{"compound": "SnZrBa2O6", "space_group": "#225", "method": "rigid-ion Morse (force field)", "remark": "doubtful: the cell and its end members may not have kept one structure", "energy of mixing ΔE_mix (reference states: BaSnO3 and BaZrO3, both in space group Pm-3m) [meV per atom]": -0.746}